Calculated properties

Formula; Case; Functional; Remark; Reaction energy for separately adsorbed reactants and products [eV]
surface reaction Al(CH3)2Cl_ads → Al(CH3)Cl_ads + CH3_ads at the Al/Co-terminated (110) surface of CoAl; -; rev-vdW-DF2; this method puts whole depositions too far uphill; -0.60
surface reaction HCOOH(ads) → HCOO(ads) + H(ads) on Ru(0001) precovered with 1.3 ethylcyclopentadienyl groups per nm²; periodic surface cell of 1.59 square nanometres; rev-vdW-DF2; not checked against measurements; -1.20